Simulation summary

formula & case & theory & remark & result \\
\hline
cod adsorbed on Cu(111) & cod: 1,5-cyclooctadiene & optB88-vdW//rev-vdW-DF2 & the same calculation in rev-vdW-DF2 missed its lab check on binding energies & harmonic free energy of adsorption at 10 Pa (200 °C) 0.37 eV; harmonic free energy of adsorption at 10 Pa (300 °C) 0.61 eV; harmonic free energy of adsorption at 10 Pa (400 °C) 0.86 eV \\
an isolated pair of neutral S and Lu atoms & lowest electronic state found, head-on collision, by centre-of-mass energy & scalar-relativistic ωB97M-V & not checked against measurements & distance of closest approach (at 1000 eV) 0.574 Å; distance of closest approach (at 3000 eV) 0.4048 Å \\
amorphous oxide with a metal composition of In:Ga:Zn = 2:1:1 & O atom (neighbours Ga at 1.84 Å (which has 3 O), In at 2.13 Å (6 O), In at 2.15 Å (6 O); 3.07 Å from the defect) at an O vacancy (charge 0; the missing O was bonded to 1 In, 1 Ga and 1 Zn; nearest metals Zn at 1.5 Å, Ga at 1.7 Å, In at 2.1 Å, Ga at 2.9 Å and Zn at 3.5 Å), 1 eV broadening, energies calibrated against the measured ZnO peak & r²SCAN with half a core hole & such values missed their lab check; a learned potential made the glass & onset of the O K-edge absorption (where the cross-section reaches 0.25 Mb) 531.26 eV; centroid of the O K-edge absorption (over 528 to 548 eV) 538.83 eV; peak energy of the O K-edge absorption (1st of 4 peaks) 533.1 eV; peak energy of the O K-edge absorption (2nd of 4 peaks) 535.9 eV; peak energy of the O K-edge absorption (3rd of 4 peaks) 538.7 eV; peak energy of the O K-edge absorption (4th of 4 peaks) 545.1 eV \\
gas-phase silylation Ir(EtCp)(cod) + SiH4 → Ir(SiH3)(cod) + EtCpH & EtCpH: 1-ethylcyclopentadiene, cod: 1,5-cyclooctadiene & ωB97M-V//ωB97X-D3(BJ) & not checked against measurements & transition-state enthalpy at 298 K (relative to the separated reactants, singlet path, step 2 of 2) 121.1 kJ/mol \\